Calculated properties

Q: What does r2SCAN+U+rVV10 give for triclinic WBrCl₃ (P1̄)?
A: The rms vibrational amplitude of tungsten along a single axis at T = 0 K is 0.036 Å, the rms vibrational amplitude of bromine along a single axis at T = 0 K is 0.048 Å and the rms vibrational amplitude of chlorine along a single axis at T = 0 K is 0.061 Å.

Task: estimate the r2SCAN result for Ti2Si (P-62m).
Answer: rms vibrational amplitude of titanium along a single axis at T = 0 K 0.041 Å and rms vibrational amplitude of silicon along a single axis at T = 0 K 0.047 Å

Q: What does r2SCAN give for orthorhombic RhSbS (Pca2₁)?
A: The rms vibrational amplitude of rhodium along a single axis at T = 0 K is 0.032 Å, the rms vibrational amplitude of antimony along a single axis at T = 0 K is 0.031 Å and the rms vibrational amplitude of sulfur along a single axis at T = 0 K is 0.044 Å.

Q: What does r2SCAN give for tetragonal Sr₄MgFe₂O₆S₂ (P4̄m2)?
A: The rms vibrational amplitude of strontium along a single axis at T = 0 K is 0.040 Å, the rms vibrational amplitude of magnesium along a single axis at T = 0 K is 0.057 Å, the rms vibrational amplitude of iron along a single axis at T = 0 K is 0.038 Å, the rms vibrational amplitude of oxygen along a single axis at T = 0 K is 0.059 Å and the rms vibrational amplitude of sulfur along a single axis at T = 0 K is 0.054 Å.

Q: What does r2SCAN+rVV10 give for orthorhombic Sr₄SbNTe (Cmcm)?
A: The rms vibrational amplitude of strontium along a single axis at T = 0 K is 0.046 Å, the rms vibrational amplitude of antimony along a single axis at T = 0 K is 0.041 Å, the rms vibrational amplitude of nitrogen along a single axis at T = 0 K is 0.064 Å and the rms vibrational amplitude of tellurium along a single axis at T = 0 K is 0.042 Å.

Task: estimate the r2SCAN result for monoclinic ScSbO₄ (P2₁/c).
Answer: rms vibrational amplitude of scandium along a single axis at T = 0 K 0.041 Å, rms vibrational amplitude of antimony along a single axis at T = 0 K 0.028 Å and rms vibrational amplitude of oxygen along a single axis at T = 0 K 0.054 Å

Q: What does r2SCAN give for orthorhombic MnCo₆Al₅ (Cmmm)?
A: The rms vibrational amplitude of manganese along a single axis at T = 0 K is 0.037 Å, the rms vibrational amplitude of cobalt along a single axis at T = 0 K is 0.037 Å and the rms vibrational amplitude of aluminum along a single axis at T = 0 K is 0.045 Å.

Task: estimate the r2SCAN result for triclinic CsZnBP₂O₈ (P1̄).
Answer: rms vibrational amplitude of cesium along a single axis at T = 0 K 0.052 Å, rms vibrational amplitude of zinc along a single axis at T = 0 K 0.045 Å, rms vibrational amplitude of boron along a single axis at T = 0 K 0.053 Å, rms vibrational amplitude of phosphorus along a single axis at T = 0 K 0.042 Å and rms vibrational amplitude of oxygen along a single axis at T = 0 K 0.061 Å

Task: estimate the r2SCAN result for monoclinic V₃Se₄ (C2/m).
Answer: rms vibrational amplitude of vanadium along a single axis at T = 0 K 0.044 Å and rms vibrational amplitude of selenium along a single axis at T = 0 K 0.039 Å

Task: estimate the r2SCAN result for hexagonal SmNiIn (P6̄2m).
Answer: rms vibrational amplitude of samarium along a single axis at T = 0 K 0.037 Å, rms vibrational amplitude of nickel along a single axis at T = 0 K 0.049 Å and rms vibrational amplitude of indium along a single axis at T = 0 K 0.039 Å

Q: What does r2SCAN give for Ga7AlO12 (P-1)?
A: The rms vibrational amplitude of gallium along a single axis at T = 0 K is 0.036 Å, the rms vibrational amplitude of aluminum along a single axis at T = 0 K is 0.043 Å and the rms vibrational amplitude of oxygen along a single axis at T = 0 K is 0.052 Å.

Q: What does r2SCAN+U give for rhombohedral Mn₂FeCr₃O₈ (R3̄m)?
A: The rms vibrational amplitude of manganese along a single axis at T = 0 K is 0.042 Å, the rms vibrational amplitude of iron along a single axis at T = 0 K is 0.039 Å, the rms vibrational amplitude of chromium along a single axis at T = 0 K is 0.036 Å and the rms vibrational amplitude of oxygen along a single axis at T = 0 K is 0.051 Å.